{"formula": "trigonal AlW5N6", "sg": "P3m1", "xc": "MACE-MPA-0 (machine-learned potential)", "lowest zone-center optical phonon frequency (negative if imaginary) [cm^-1]": 34.94}
{"formula": "orthorhombic GaIn3N2As2", "sg": "Pmm2", "xc": "PET-MAD-S 1.6 (machine-learned potential)", "arithmetic mean of the Voigt and Reuss shear moduli [GPa]": 36.82, "Young's modulus E in the Hill approximation [GPa]": 97.10, "Poisson's ratio (Hill)": 0.319, "Vickers hardness (empirical model) [GPa]": 5.559, "polycrystalline longitudinal elastic wave velocity vl [km/s]": 4.750, "vt (polycrystal) [km/s]": 2.451}
{"formula": "monoclinic Sn3GeSi8", "sg": "Cm", "case": "uniaxially strained by -2.25% along [001]", "xc": "PET-OMat-S (machine-learned potential)", "E(ε) − E(0) [meV atom⁻¹]": 3.202, "σ_uniaxial (tensile > 0) [GPa]": -1.745}
{"formula": "tetragonal Pb2Cu2Dy", "sg": "I4/mmm", "xc": "r²SCAN", "remark": "doubtful: the cells may be in different spin or electronic states, so their differences needn't come from the stated change", "D(E) averaged from about 0.2 eV below to about 0.2 eV above EF [states/eV per atom]": 1.233, "spin polarisation of the electronic states near the Fermi level [%]": -77.97}
{"formula": "orthorhombic SnGe3Te4", "sg": "Pmmm", "case": "pressurized to 2 GPa", "xc": "LDA", "mean atomic volume [Å^3/atom]": 26.1}
{"formula": "Ca2ScBiO6", "sg": "R-3", "xc": "HSE", "calculated band gap [eV]": 4.02}
{"formula": "orthorhombic Y3Ba7O2", "sg": "Cmmm", "xc": "SevenNet-l3i5 (machine-learned potential)", "ΔHf [eV per atom]": -0.64}
{"formula": "Rh8Au", "sg": "I4/mmm", "case": "-2% biaxial strain in the (001) plane", "xc": "r²SCAN", "D(E) averaged from about 0.2 eV below to about 0.2 eV above EF [states/eV per atom]": 1.503, "average in-plane stress (tensile positive) [GPa]": -8.781}
{"formula": "monoclinic Sn2Zn4S3Se3", "sg": "Cm", "xc": "GGA-PBEsol", "mean atomic volume [Å^3/atom]": 26.6}
{"formula": "monoclinic Al4N2PAs", "sg": "Cm", "xc": "WC", "remark": "doubtful: it includes the strain energy of another functional's geometry", "ΔHf [eV per atom]": -0.69}
{"formula": "BaSr2CaS4", "sg": "Cmmm", "case": "-1% biaxial strain in the (001) plane", "xc": "GGA-PBEsol", "hole eff. mass (directional harmonic avg.) [m0]": 0.509, "E(ε) − E(0) [meV atom⁻¹]": 1.995, "average in-plane stress (tensile positive) [GPa]": -1.077}
{"formula": "monoclinic Pd4Fe2SeS3", "sg": "Cm", "xc": "HSE", "remark": "doubtful: the run may have ended in a false, metastable or unconverged electronic or spin state", "calculated band gap [eV]": 0.00}